According to r2SCAN+rVV10, a bilayer of α-In2Se3-type Ga2Te3 (fourfold side down) sliding from AbBcA BaAcB to AbBcA CbBaC stacking (sites labeled bottom to top, uppercase for anions and lowercase for cations) (remark: not checked against measurements; rough, as the gap is nearly or fully closed; a layer's own planes slip at some shifts, so it may keep its form only by symmetry) has a change in the electrostatic potential step (vacuum above minus below) of 16.6 mV, a switchable 2D polarization (half the magnitude of the change in the vertical dipole per area) of 0.074 pC/m and an interlayer binding energy (in AbBcA CbBaC stacking) of 17.17 meV/Å².
At the HSE06-D3(BJ) on r2SCAN+rVV10 geometries level, a bilayer of H-MoSTe (Te-Mo-S from the bottom) on MoSe2 sliding from AbA BcB to AbA CaC stacking (stacking listed bottom to top, anions in uppercase, layers strained to a common in-plane lattice constant) (remark: not checked against measurements) shows a change in the electrostatic potential step (vacuum above minus below) of 69.7 mV and a switchable 2D polarization (half the magnitude of the change in the vertical dipole per area) of 0.309 pC/m.
At the HSE06-D3(BJ) on r2SCAN+rVV10 geometries level, a bilayer of H-WSTe (S-W-Te from the bottom) on H-WSTe (Te-W-S from the bottom) sliding from AbA BcB to AbA CaC stacking (sites labeled bottom to top, uppercase for anions and lowercase for cations) (remark: not checked against measurements) shows a change in the electrostatic potential step (vacuum above minus below) of 140.5 mV and a switchable 2D polarization (half the magnitude of the change in the vertical dipole per area) of 0.622 pC/m.
At the HSE06-D3(BJ) on r2SCAN+rVV10 geometries level, a bilayer of ZrSSe (S-Zr-Se from the bottom) sliding from AbC AcB to AbC BaC stacking (sites lettered from the bottom, anions in capitals) (remark: not checked against measurements) shows a change in the electrostatic potential step (vacuum above minus below) of -60.6 mV and a switchable 2D polarization (half the magnitude of the change in the vertical dipole per area) of 0.268 pC/m.
At the DFT-LDA level, a ZrSSe (Se-Zr-S from the bottom) on PtSe₂ bilayer as its top layer slides from the AbC AbC into the AbC BcA stacking (stacking listed bottom to top, anions in uppercase, layers strained to a common in-plane lattice constant) (remark: not checked against measurements; rough, as the gap is nearly or fully closed) shows a change in the electrostatic potential step (vacuum above minus below) of -18.3 mV, a switchable 2D polarization (half the magnitude of the change in the vertical dipole per area) of 0.081 pC/m, a sliding barrier (out of AbC AbC stacking) of 58.80 meV per unit cell, a sliding barrier per area (out of AbC AbC stacking) of 5.046 meV/Å², a sliding barrier (out of AbC BcA stacking) of 3.79 meV per unit cell and a peak interlayer shear stress (out of AbC AbC stacking) of 1010 MPa.
According to optB86b-vdW, an antiparallel bilayer of H-WTe2 on HfS2 sliding from AbC AcA to AbC BaB stacking (stacking listed bottom to top, anions in uppercase, layers strained to a common in-plane lattice constant) (remark: not checked against measurements; rough, as the gap is nearly or fully closed) has a change in the electrostatic potential step (vacuum above minus below) of -18.6 mV and a switchable 2D polarization (half the magnitude of the change in the vertical dipole per area) of 0.082 pC/m.